Calculations on diffusion of O-site N via O vacancies in β-gallium oxide (singly negative) with r2SCAN yield a migration energy barrier along the [0 1 0] direction of 3.91 eV, a highest transition state energy for dopant hopping of 3.65 eV, a diffusion barrier in the (0 0 1) plane (upper limit) of 4.20 eV and an upper limit on E_mig for 3D diffusion of 4.24 eV.